DFT results

| Formula | Space group | Case | Theory | Remark | Result |
|---|---|---|---|---|---|
| non-crystalline In–Ga–Zn oxide with [In]:[Ga]:[Zn] = 1:4:1 | - | H atom (neighbours Ga at 1.53 Å (which has 4 O); nearest O at 2.70 and 2.73 Å; H at 2.10 Å) at an O vacancy holding two H (charge 0; as two H on metals; the missing O was bonded to 1 In and 2 Ga; nearest metals Ga at 2.1 Å, Ga at 2.4 Å, In at 2.5 Å, Ga at 2.9 Å and Ga at 3.3 Å) | r2SCAN meta-GGA | such values missed their lab check, which had only other elements; a learned potential made the glass | ²H quadrupolar coupling constant (C_Q) 0.083 MHz; η$_Q$ 0.04 |
| O vacancy near the Al$_2$O$_3$/4H-SiC(0001) interface | - | 0.5 Å into the amorphous Al2O3 from interface 2, the C face, (000-1), of 4H-SiC against Al2O3, at a site bonded to 1 Al + 1 C | HSE06 hybrid DFT | one site in one model; shallow levels aren't counted | stable charge state q at E$_F$ = E$_V$ (4H-SiC) 1 e; stable charge state for E$_F$ at the 4H-SiC conduction band minimum -2 e |
| W(110) (clean surface) | - | S atom (in FS; bonded to F, and to 3 W of the surface) of reacted SF6 (split into FS (on W) and 5 × F (on W)), adsorbate coverage of 0.88 per nm² | PBEsol ΔSCF on r2SCAN+rVV10 geometries | not checked against measurements; other products may be lower | S 2p3/2 BE shift from S with 6 bonded F neighbors in SF$_6$ vapor (WF of the adsorbate-free surface added) -11.83 eV |
| near-interfacial H_i defect in an a-HfO$_2$/a-SiO$_2$ stack | - | host a-SiO$_2$, depth from interface 2: 0.7 Å, bonded neighbors: 1 O at q = +1, 1 Hf at q = -1 | HSE06 hybrid DFT | one site in one model; the H stays a proton, with its electrons on the stack's own atoms | net magnetic moment (spin only) in charge state 0 1 μ_B; shortest interatomic distance from the H atom to a bonded neighbour, O, charge state 0 0.972 Å; IAO-based partial atomic charge on H at total charge 0 0.42 e; maximum on-site spin moment from Hirshfeld partitioning, on Hf, charge state 0 0.39 μ_B |
| polar o-HfO$_2$ with 12.5% of the cations replaced by La and 3.12% of the O sites left vacant as compensation | - | mechanically free, single Hf$_{28}$La$_4$O$_{62}$ SQS, monodomain, long axis as 1, polarization as 3, sign of P taken from the fluorite reference | DFT-LDA | not checked against measurements; the polar phase is strongly distorted | elastic tensor component C$_{44}$ 75 GPa; elastic tensor component C$_{55}$ 67 GPa; elastic tensor component C$_{66}$ 90 GPa |
| non-crystalline In–Ga–Zn oxide with [In]:[Ga]:[Zn] = 10:1:1 | - | O atom (neighbours In at 2.10 Å (which has 6 O), In at 2.17 Å (7 O), In at 2.26 Å (6 O), In at 2.58 Å (6 O)), defect-free, melt-quenched sample 2, broadened by 1 eV, energy scale aligned to the experimental peak of ZnO | LAK with a full core hole on r2SCAN geometries | such values missed their lab check; a learned potential made the glass | O K-edge absorption threshold (taken at a cross-section of 0.25 Mb) 531.32 eV; intensity-weighted mean energy of the O K-edge absorption (528–548 eV) 537.91 eV; E$_{peak}$ (O K-edge XAS, peak 1 of 2) 533.1 eV; O K-edge photoabsorption peak location (no. 2 of 2) 537.0 eV |
| amorphous Al$_2$O$_3$ surface with an OH density of 7.2 nm⁻² | - | dicarbonyl(cyclopentadienyl)cobalt adsorbed, lateral cell area: 1.11 nm² | r2SCAN+rVV10 | includes a surface proton's move; one patch of a glass that a learned potential made; the slab has a lower form | d$_{min}$(O_molecule–Al_surface) 2.30 Å; adsorbate net charge from Bader analysis 0.02 e |
| unmodified copper (111) | - | ordered monolayer of the carboxylic acid C11H5F17O2 (R-COOH → RCOO* + ½ H2, R = 1H,1H,2H,2H-perfluorodecyl), 2.6 molecules per square nanometre, with 1 in the computational cell | optB88-vdW on rev-vdW-DF2 geometries | not checked against measurements; noisy by about 0.05 eV | work function of the surface without the monolayer 5.09 eV |
| gaseous B(CF3)3 | - | name: tris(trifluoromethyl)borane | binary-encounter-Bethe (BEB) theory on Hartree-Fock orbitals with an ωB97M-V threshold | not checked against measurements; its ionization threshold is unsure | ionization rate constant K$_{iz}$ for Maxwellian electrons at T$_e$ = 2 eV 2e-17 m³/s; ionization rate constant K$_{iz}$ for Maxwellian electrons at T$_e$ = 3 eV 3.4e-16 m³/s; ionization rate constant K$_{iz}$ for Maxwellian electrons at T$_e$ = 5 eV 4.4e-15 m³/s; ionization rate constant K$_{iz}$ for Maxwellian electrons at T$_e$ = 10 eV 4.2e-14 m³/s |
| gas-phase EI fragmentation GeClI$_3$ + e⁻ → [GeClI$_2$]⁺ + I + 2e⁻ | - | - | r2SCAN-D4//ωB97X-D3(BJ) | not checked against measurements | thermodynamic threshold (T = 0 K) 10.17 eV |
| the aqueous cleavage of the Ge-Ge bond of Ge(GeH3)(OH)2-GeH3 (a cluster model of germanium) by water (helped by ethylenediamine) | - | 3 further explicit waters, etchant at 1 mol/L, associative path | ωB97M-V/C-PCM//B3LYP-D4 | this method missed its lab check; the change with temperature is unreliable; ωB97M-V's barriers for Ge and SiGe are far above those from measured etch rates | log10(k$_{Eyring}$/s⁻¹) per bond at 80 °C with 1 mol/L etchant -1.2 |
| wurtzite ZnO | P63mc | vacancy of O next to a vacancy of O, net spin 1 μB at charge +1 and 0 μB at charge 0 | HSE06 hybrid DFT | one charge is never the lowest (negative U); the pair isn't bound at some charges; such energies were too low in their lab check | E$_{opt}$ (vertical), electron photoionization to the conduction band from charge 0 1.89 eV; vertical PL energy, valence band hole captured by the defect at q = 0 0.66 eV |
| 2H-MoS$_2$ | - | interstitial Co (Co$_{i}$) | G0W0 from r2SCAN + r2SCAN+rVV10 relaxation energies | a lower state may be missing; less sure for a partly filled d or f shell; not converged with the cell's size; not checked against measurements | ε(−1/0) − E$_v$ 0.81 eV |
| clean Si(001)-(2×1) | - | reaction C2H4(g) → C2H4* (addition to dangling bonds; one C atom bonds to each site) at neighbouring atoms of two dimers in one row (bare Ge and bare Ge), 2.36 nm² slab cell | r2SCAN+rVV10 | this method missed its lab check on barriers; a state with two lone dangling bonds may have a lower, spin-polarized form | transition-state energy relative to the adsorbed state 0.24 eV; saddle-point energy relative to the separated reactants -0.47 eV; E$_a$,rev 0.97 eV |
| Cl⁻ production by DEA to gas-phase RhCl(NH₂) with Rh(NH₂) as the neutral fragment | - | - | r2SCAN-D4//ωB97X-D3(BJ) | not checked against measurements; a ground state's spin is unsure | thermodynamic threshold (T = 0 K) 0.02 eV |
| w-AlN | - | Cr on the Al site (CrAl), q = +1, S = 2/2, n$_{def}$ = 1×10²⁰ cm⁻³, without phonon–carrier scattering, orientational average | r2SCAN + T-matrix and Boltzmann transport | this method missed its lab check on dopants that give free carriers; leaves out scattering by the defect's spin or reorientation | lattice thermal conductivity κ$_L$ at 300 K in the mass-only approximation for defect scattering 242 W m-1 K-1 |
| HfSiO$_4$-on-silicon system with (001) substrate orientation | - | O atom (bonded to 2 Si at 1.64 to 1.65 Å with an angle of 141°; 4.1 Å from the defect's centre; 0.1 Å into the Si from the interface) at a Si dangling bond (backed by three Si) (charge 0; spin moment 1 μB; 0.7 Å into the Si from the interface) in a stack | HSE06 ΔSCF | atoms' shifts narrowly missed their lab check; one small model of the interface; the mean of any spin-split line; includes this model's interface dipole | O 1s chemical shift from the average binding energy in the bulk-like region of the amorphous HfSiO$_4$ in the absence of the defect -0.44 eV |
| a-InZnO (In:Zn = 1:1) | - | O atom (bonded to 1 In and 3 Zn at 1.95 to 2.14 Å), melt-quench model no. 2, without defects | r2SCAN meta-GGA | such values missed their lab check; a learned potential made the glass | NQCC C_Q for ¹⁷O -1.75 MHz; η$_Q$ 0.19 |
| H-terminated Si(110) (apart from the reaction site) | - | band of the Si-H stretch of SiH bonded to three Si (3 modes per cell) at the reacting site after the step AsH3(g) → AsH2* + H* (at two bonded surface atoms (bare Si and bare Si)), lateral cell size 1.3 nm² | rev-vdW-DF2 | the product may have lower forms | mean bond distance of the stretching bonds 1.506 Å |
| homogeneous gas reaction MoO$_2$Cl$_2$ + HCHO → Mo(HCOO)(OH)Cl$_2$ (addition route) | - | - | PBE0-D3(BJ)//ωB97X-D3(BJ) | not checked against measurements | singlet TS enthalpy at 298 K with respect to the isolated reactants (step 1 of 2) 60.8 kJ/mol |
| gas-phase reaction InEt2(hmds) → InEt(hmds) + Et | - | hmds: bis(trimethylsilyl)amido | a collision-limit estimate on r2SCAN-D4//PBE0-D3(BJ) | not checked against measurements | common logarithm of an upper bound on the high-pressure-limit rate constant in s⁻¹ at 200 °C -2.7; common logarithm of an upper bound on the high-pressure-limit rate constant in s⁻¹ at 300 °C 1.3; common logarithm of an upper bound on the high-pressure-limit rate constant in s⁻¹ at 400 °C 4.2 |
| the aqueous oxidation of the Ge-Si bond of Ge(SiH3)(OH)2-SiH3 (a cluster model of SiGe) by H2O2 | - | 1 further explicit water, etchant at 1 mol/L, multistep oxidation | LC-ωPBE-D3(BJ)/SMD//B3LYP-D4 | this method missed its lab check; the change with temperature is unreliable; ωB97M-V's barriers for Ge and SiGe are far above those from measured etch rates | log10(k$_{Eyring}$/s⁻¹) per bond at 80 °C with 1 mol/L etchant -6.4 |
| atomic H adsorbed on Ru(0001) precovered with 3.9 CO per nm² | - | 1.02 nm² cell | rev-vdW-DF2 | this method missed its lab check on clean surfaces | formation energy relative to H$_2$(g) -0.57 eV; change in adsorption energy relative to the clean surface (positive = weaker binding) 0.05 eV |
| the reaction BHN(CH3)2* → BN(CH3)2* + H* on Mo(110) | - | - | optB88-vdW//rev-vdW-DF2 | not checked against measurements | reaction energy with each species adsorbed separately -0.04 eV |
| ScAl$_3$ | Pm$\bar{3}$m, No. 221 | vacancy-assisted Mg migration, on the Al sublattice, in a pair with one Al vacancy | PBEsol on r2SCAN geometries | the same calculation in r2SCAN missed its lab check | activation energy for diffusion with a frozen-in vacancy concentration 1.04 eV |
| gaseous CrO2Br | - | name: bromodioxochromium | B2GP-PLYP-D3(BJ)//ωB97X-D3(BJ) | not checked against measurements; the double hybrid and the other functionals disagree; spin-contaminated; a ground state's spin is unsure | AIE 8.86 eV |
| Mn_Zr in free-standing monolayer 1T-ZrSe$_2$ | - | - | HSE06 hybrid DFT | a hybrid suits the metal reservoir poorly; a lower bound, as the guest's own compounds aren't counted; not checked against measurements | Zr-rich formation energy for charge state q = 0, with manganese supplied from α-Mn 3.33 eV; Se-rich formation energy for charge state q = 0, with manganese supplied from α-Mn -1.38 eV |
| 4H-SiC | P6$_3$mc, No. 186 | Hf on the C site (HfC), 4H structure, Hf relaxed to an interstitial-like position next to the vacant hexagonal carbon site, defect charge +2 | HSE06 hybrid DFT | from a small supercell, whose images affect the defect strongly | interatomic distance between Hf and the 3rd through 4th nearest of the carbon atoms neighboring it or its unrelaxed position 2.44 Å; Hf–C stretching force constant for the 3rd to 4th nearest C among the neighbors of Hf and of its initial site 3.2 eV/Å²; hafnium–silicon separation for the 4th to 5th nearest Si atoms in the combined coordination environment of Hf and its original site 2.48 Å; k$_{stretch}$(Hf–Si) for the 4th–5th closest Si to Hf among those adjacent to it or to its initial site 10.5 eV/Å²; 6th shortest Hf···Si contact distance among Si atoms adjacent to Hf or to its initial position 3.13 Å; radial force constant for the 6th shortest Hf–Si contact (counting Si atoms neighbouring Hf or its unrelaxed site) -0.1 eV/Å² |
| rutile cell of 8 TiO$_2$ formula units with 2 Ti replaced with Al and 1 O atom removed | - | lowest arrangement found, (110) film strained 50% of the way to the lattice of MoO2, space group Cm, the ideal rutile cell's axes a ≤ b, single domain at 0 K and fixed strain | r2SCAN+rVV10 with PBEsol's Born charges and ε∞ | this method missed its lab check; the cell is polar, so this may be a frozen ferroelectric's response; undoped rutile TiO2 comes out much too soft | average static dielectric constant 60.7; out-of-plane static κ 38.5; static dielectric constant ε$_0$ in the a direction 43.1; static dielectric tensor component ε$_{bb}$ 43.1; static dielectric constant along c 95.8 |
| alpha-Si$_3$N$_4$ | - | Cr on the Si site (CrSi), 6c Wyckoff site, 4 N neighbors at an average of 1.74 Å, chemical potentials referenced to the elemental phases (Δμ$_i$ = 0) | r2SCAN with HSE06 band edges | not checked against measurements | E$_{form}$ (E$_F$ at midgap) 2.54 eV; energetically most favorable charge state, Fermi level halfway between VBM and CBM 0.00 e |
| gas-phase dissociation Mo(NtBu)Br2 → MoBr2 + NtBu | - | - | PBE0-D3(BJ)//ωB97X-D3(BJ) | not checked against measurements | bond cleavage energy at 0 K 4.79 eV |
| a-GaZnO (Ga:Zn = 5:1) | - | O atom (bonded to 3 Ga; 2.19 Å from the defect) at interstitial H (charge -1; as a hydroxyl; nearest metals Ga at 2.3 Å, Zn at 2.8 Å, Ga at 3.0 Å, Ga at 3.1 Å and Ga at 3.1 Å) | r2SCAN meta-GGA | not checked against measurements; a learned potential made the glass; metals trap two of the electrons, and in HSE06 such forms are almost never as stable as charge +1; without the cell's charged background, about 0.2 eV higher per unit of positive charge; with the core hole its sign may differ | O 1s binding energy shift in the initial-state approximation, relative to the O mean in the pristine film 0.00 eV; initial-state O 1s core-level shift (CLS) from the same atom's binding energy in the pristine structure 0.22 eV |